Computed values

Calculations on V12Fe5B2 (Cmmm) (element: B, hole: whole) with r2SCAN, with a whole hole (remark: may be 1 to 2 eV off in a magnet with no gap) yield a first inflection of the B K edge with a whole hole of 187.6 eV, a first peak of the B K edge with a whole hole of 193.4 eV and a tallest peak of the B K edge with a whole hole of 193.4 eV.